Computed values

[r2SCAN+rVV10] ZrTiMo2O10 [No. 2]: net magnetization = 0.00 μB/atom